Si (Fd$\bar{3}$m, No. 227), Pt substituting for Si at the Lomer dislocation, Burgers vector 1/2⟨110⟩, line along ⟨110⟩, glide plane (001), core structure: 5/7 ring, one defect per 15.4 Å of line | dielectric-dependent r2SCAN hybrid on r2SCAN geometries (remark: the same calculation in r2SCAN missed its lab check; the crystal between the cell's cores is strongly sheared) | defect–dislocation binding energy for q = 0, positive for attraction 1.19 eV